DFT results

1. AsSbSe₂Te, nanosheet, two monolayers stacked with a 180° twist, selenium above arsenic: PBE+D3(BJ) (remark: doubtful) electron affinity 4.79 eV
2. Bi₂Se₂Te, nanosheet: DFT (LDA) electron affinity 5.11 eV
3. WSeTe, nanosheet, parallel-stacked bilayer with Te in the hollow position: DFT-HSE06 (remark: doubtful) electron affinity 4.33 eV
4. PtSSe, nanosheet, bilayer, parallel stacking, Se over Se: DFT-HSE06 (remark: doubtful) electron affinity 5.23 eV
5. BiSbSe₃, nanosheet, bilayer, parallel stacking, Se over Se: DFT-r2SCAN (remark: doubtful) electron affinity 4.96 eV
6. bismuth(III) telluride, nanosheet: RPBE+D3 electron affinity 3.57 eV
7. Zn2PBr, sheet, two layers, parallel, Br over Br: PBE+D3(BJ) (remark: doubtful) electron affinity 4.20 eV
8. molybdenum(IV) sulfide, nanosheet, 180°-twisted bilayer, S-on-S stacking: DFT (LDA) electron affinity 4.36 eV